Calculated properties

[r²SCAN] monoclinic HfO2 (P21/c), interstitial Ir, net spin 0 μB at charge +3 and 1 μB at charge +2 (remark: a lower electronic state was found; such energies were too low in their lab check): vertical transition energy for radiative electron capture, initial charge state +3 = 1.09 eV